Simulation summary

| formula | case | method | remark | result |
|---|---|---|---|---|
| non-crystalline InGaZnO4 | O atom (bonded to 1 In and 2 Ga; 3.26 Å from the defect) at an O vacancy holding one H (charge +1; as H on metal; the missing O was bonded to 2 In and 2 Zn; nearest metals Zn at 1.9 Å, In at 2.0 Å, In at 2.4 Å, Zn at 2.5 Å and Zn at 3.8 Å) | LAK on r²SCAN geometries | such values missed their lab check; a learned potential made the glass | ¹⁷O quadrupole coupling constant (C_Q) 4.48 MHz |
| SiH2(NEt2)2 adsorbed on amorphous SiO2 with 4.1 OH per nm² | molecular adsorption, coverage 0.69 nm⁻² | r²SCAN+rVV10 | one small patch, and a learned potential made the glass; the surface is metastable, as it has a lower form | shortest hydrogen bond donated by surface O-H groups, H···N distance 1.80 angstrom; largest adsorption-induced change in Si-N bond length 0.028 angstrom; largest adsorption-induced change in C-N bond length 0.020 angstrom; largest adsorption-induced change in Si-H bond length -0.018 angstrom |